1. Cu3 adsorbed on single-layer 1T-HfS2, lowest-energy isomer identified, without surface reaction: r2SCAN+rVV10 (remark: this method missed its lab check) binding energy per atom relative to isolated adatoms (positive = bound) -0.32 eV, dissociation energy for loss of one atom as an isolated adatom -0.29 eV, energy per atom above the bulk-metal reference 1.54 eV, per-atom atomization energy of the supported cluster, to free atoms and the bare surface 2.60 eV
2. Ti_3 adsorbed on the (2×2) O(hcp)/Ru(0001) surface at 0.25 ML O coverage, lowest-energy structure found, surface reactions included: RPBE (remark: the same calculation in r2SCAN+rVV10 missed its lab check; it reacts with the surface, and a lower structure may well be missing) binding energy per atom relative to isolated adatoms (positive = bound) 1.06 eV, energy per atom above the bulk-metal reference -2.58 eV, per-atom atomization energy of the supported cluster, to free atoms and the bare surface 7.39 eV
3. Pt_3 cluster on the clean TaC(100) surface, lowest-energy isomer identified, without surface reaction: DFT-PBEsol (remark: the same calculation in r2SCAN+rVV10 missed its lab check) binding energy per atom relative to isolated adatoms (positive = bound) 0.50 eV, dissociation energy for loss of one atom as an isolated adatom 0.74 eV, energy per atom above the bulk-metal reference 0.52 eV
4. Ta_2 supported on Si(100)(2×1)-H, two H per dimer (one on each dimer atom), lowest-energy structure found, surface reactions included: r2SCAN+rVV10 (remark: this method missed its lab check; it reacts with the surface, and a lower structure may well be missing) binding energy per atom relative to isolated adatoms (positive = bound) 0.89 eV, energy per atom above the bulk-metal reference 2.50 eV, per-atom atomization energy of the supported cluster, to free atoms and the bare surface 5.80 eV
5. a 2-atom Fe cluster on monolayer WSe2, lowest form found, unreacted with the surface: r2SCAN+rVV10 (remark: this method missed its lab check; rests on an intact structure that is metastable against reacting with the surface) binding energy per atom relative to isolated adatoms (positive = bound) 0.40 eV, dissociation energy for loss of one atom as an isolated adatom 0.79 eV, energy per atom above the bulk-metal reference 3.21 eV, per-atom atomization energy of the supported cluster, to free atoms and the bare surface 1.67 eV
6. W2 cluster adsorbed on monolayer MoS2, lowest-energy isomer identified, without surface reaction: r2SCAN+rVV10 (remark: this method missed its lab check; rests on an intact structure that is metastable against reacting with the surface) binding energy per atom relative to isolated adatoms (positive = bound) 1.37 eV, dissociation energy for loss of one atom as an isolated adatom 2.75 eV, energy per atom above the bulk-metal reference 5.06 eV, per-atom atomization energy of the supported cluster, to free atoms and the bare surface 3.29 eV
7. Ti_2 cluster on the clean RuO2(110) surface, lowest-energy structure found, surface reactions included: DFT-PBEsol (remark: the same calculation in r2SCAN+rVV10 missed its lab check; it reacts with the surface, and a lower structure may well be missing; the slab's magnetism may be an artefact) binding energy per atom relative to isolated adatoms (positive = bound) 0.97 eV, energy per atom above the bulk-metal reference -3.46 eV, per-atom atomization energy of the supported cluster, to free atoms and the bare surface 9.29 eV
8. graphene with an adsorbed Sn_4 cluster, lowest-energy isomer identified, without surface reaction: r2SCAN+rVV10 (remark: this method missed its lab check) binding energy per atom relative to isolated adatoms (positive = bound) 2.00 eV, dissociation energy for loss of one atom as an isolated adatom 3.24 eV, per-atom atomization energy of the supported cluster, to free atoms and the bare surface 2.46 eV, splitting energy into 2-atom + 2-atom adsorbed clusters 3.93 eV